Formula  Space group  System  Method  Remark  Result
Ti<sub>2</sub>In<sub>2</sub>O<sub>7</sub>  No. 12  electrons  HSE06+SOC  -  thermoelectric power (TEP) at 300 K with doping of 1e+18 per cubic centimetre -499 μV/K; thermoelectric power (TEP) at 300 K with doping of 1e+19 per cubic centimetre -306 μV/K; thermoelectric power (TEP) at 300 K with doping of 1e+20 per cubic centimetre -150 μV/K; thermoelectric power (TEP) at 300 K with doping of 1e+21 per cubic centimetre -85 μV/K
IrSbP  No. 14  electrons  r2SCAN+SOC  The undoped crystal's own electrons and holes change the coefficient by 10 μV/K or more up to 10¹⁸ per cm³ at 900 K, and the second set's often at heavier doping and lower temperature too. Those values hang on the gap, and on giving electrons and holes the same relaxation time. r2SCAN usually makes a gap too narrow. HSE06 gives these bands a gap of 1.39 eV  thermoelectric power (TEP) at 300 K with doping of 1e+18 per cubic centimetre -612 μV/K; thermoelectric power (TEP) at 300 K with doping of 1e+19 per cubic centimetre -415 μV/K; thermoelectric power (TEP) at 300 K with doping of 1e+20 per cubic centimetre -225 μV/K; thermoelectric power (TEP) at 300 K with doping of 1e+21 per cubic centimetre -95 μV/K
AlPS<sub>4</sub>  No. 112  at a temperature of 300 K  r2SCAN+rVV10  -  third-order force as a percentage of the second-order force for classical thermal displacements 15; percentage contribution of four-phonon processes to the scattering of heat-carrying phonons 22; 100 × κ<sub>C</sub>/(κ<sub>P</sub> + κ<sub>C</sub>) 8
Ga<sub>2</sub>Zn<sub>3</sub>CdAg<sub>2</sub>S<sub>8</sub>  No. 1  holes  HSE06+SOC  -  thermoelectric power (TEP) at 600 K with doping of 1e+18 per cubic centimetre 673 μV/K; thermoelectric power (TEP) at 600 K with doping of 1e+19 per cubic centimetre 476 μV/K; thermoelectric power (TEP) at 600 K with doping of 1e+20 per cubic centimetre 285 μV/K; thermoelectric power (TEP) at 600 K with doping of 1e+21 per cubic centimetre 123 μV/K